DFT results

Within r2SCAN+U+rVV10, KZnMnCl5 [C2/c] is found to have an energy above the convex hull of 9 meV per atom and a calculated density of 2.76 g/cm³.
barium selenite [P21/m, monoclinic] was studied in GW (G0W0@r2SCAN), where its computed direct gap E_g^dir equals 6.55 eV, its renormalisation factor Z at the valence-band maximum equals 0.79, its Z_CBM equals 0.83, its computed energy gap including spin-orbit interaction equals 6.55 eV and its computed lowest direct energy gap with spin–orbit effects equals 6.55 eV.
Within DFT-r2SCAN, HfTiN [C2/m, monoclinic] is found to have an imaginary part of the dielectric constant due to interband transitions at 3 eV of 11 and an imaginary part of the dielectric constant due to interband transitions at 5 eV of 9.1.
NaTlHgF6 [P42nm, tetragonal] was studied in DFT-r2SCAN, where its energy offset between the first and second valence bands equals 0.00 eV.
WMo2 [Cmcm] was studied in DFT-r2SCAN, where its electronic density of states N(E_F) with SO coupling equals 0.52 per eV per atom.
Within DFT-r2SCAN, V2Ni3Ru [Cmmm, orthorhombic] is found to have a ρλ along the worst axis of 18.2 ×10⁻¹⁶ Ω m².
BaAg8Al4 [I4/mmm] was studied in DFT-r2SCAN, where its magnitude of the Al quadrupole coupling constant equals 2.79 MHz and its Al NQR frequency ν_NQR (highest line) equals 0.779 MHz.
Ba3Ca2As4 [C2/m, monoclinic] was studied in r2SCAN+rVV10, where its CIELAB lightness L* equals 66, its redness (a*) equals -2, its CIE 1976 b* coordinate equals -2 and its C* (CIELAB color) equals 3.